Simulation summary

compound	space group	system	functional	remark	result
Cu	Fm-3m	free-standing 0.21 nm thick (111) film, 1 atomic layer	PBEsol on rescaled r2SCAN geometries	this method missed its lab check on elements' work functions	work function Φ 4.98 eV
clean (0001) surface of ruthenium	-	full inhibitor layer of methanethiol (bound by MeSH → CH3S* + ½ H2), 1.57 nm² slab cell, inhibitor loading 6.3 molecules/nm²	r2SCAN+rVV10	-	Φ 3.05 eV
I-adsorbed NiAl(110) (θ = 1.1 I/nm², initially adsorbate-free surface)	-	cell area 0.92 nm²	r2SCAN+rVV10	this method missed its lab check on level shifts	Φ 4.61 eV; work function change relative to the unmodified surface -0.27 eV
atomic F adlayer on Si-terminated NbSi2(10-12)	-	A = 1.53 nm²	rev-vdW-DF2	the surface itself rearranges; lies above a mixture of thinner and denser layers in rev-vdW-DF2	electron work function at a surface coverage of 5.9 nm⁻² 5.37 eV; mean Bader partial charge summed over each adsorbate, at 5.9 adsorbates per square nanometer -0.85 e
CH* on Ni(111)	-	A = 0.85 nm²	rev-vdW-DF2	-	electron work function at a surface coverage of 18.9 nm⁻² 2.94 eV; mean Bader partial charge summed over each adsorbate, at 18.9 adsorbates per square nanometer -0.29 e
an adlayer of MoCp on Mo(110)	-	1.75 nm² cell	rev-vdW-DF2	-	electron work function at a surface coverage of 0.6 nm⁻² 4.57 eV; mean Bader partial charge summed over each adsorbate, at 0.6 adsorbates per square nanometer 0.08 e; electron work function at a surface coverage of 1.7 nm⁻² 4.01 eV; mean Bader partial charge summed over each adsorbate, at 1.7 adsorbates per square nanometer -0.06 e; electron work function at a surface coverage of 2.9 nm⁻² 3.62 eV; mean Bader partial charge summed over each adsorbate, at 2.9 adsorbates per square nanometer -0.46 e
coherent epitaxial Ru film on Ta(110)	-	3 ML thick	r2SCAN+rVV10	-	WF 4.58 eV; nearest-neighbor distance from the first layer to substrate Ta 2.62 angstrom; Bader charge q per atom, first atomic layer -0.47 e; abs(μ_spin) per atom (Hirshfeld, top layer) 0.91 Bohr magnetons; d-band center of the top layer relative to the Fermi level -1.34 eV
CoSi2 (cobalt disilicide)	Fm-3m	freestanding 1.04-nm-diameter nanowire oriented along the [100] direction, modeled as a periodic Co12Si24 cell of 36 atoms	RPBE on rescaled r2SCAN geometries	this method missed its lab check on elements' work functions	work function Φ 4.41 eV
adlayer of atomic Si on Ni/Si-terminated NiSi(010) (axes b < a < c)	-	A = 1.16 nm²	rev-vdW-DF2	-	electron work function at a surface coverage of 13.9 nm⁻² 4.72 eV; mean Bader partial charge summed over each adsorbate, at 13.9 adsorbates per square nanometer 0.07 e
Co (cobalt metal)	P6_3/mmc	free-standing (10-10) nanofilm (thickness 1.06 nm), 10-atomic-layer slab, Co-terminated on both sides with an unrelaxed first interlayer spacing of 0.71 Å	r2SCAN on rescaled PBEsol geometries	this method missed its lab check on elements' work functions	work function Φ 4.74 eV
H/Ir(111) with 5.2 H atoms nm⁻² adsorbed on the originally clean surface	-	cell area 0.76 nm²	rev-vdW-DF2//r2SCAN+rVV10	r2SCAN+rVV10 missed its lab check on level shifts	Φ 5.67 eV; work function change relative to the unmodified surface -0.10 eV
coherent epitaxial Ni film on Rh(100)	-	2 ML thick	r2SCAN+rVV10	-	WF 4.79 eV; nearest-neighbor distance from the first layer to substrate Rh 2.59 angstrom; Bader charge q per atom, first atomic layer 0.10 e; abs(μ_spin) per atom (Hirshfeld, top layer) 0.87 Bohr magnetons; d-band center of the top layer relative to the Fermi level -1.52 eV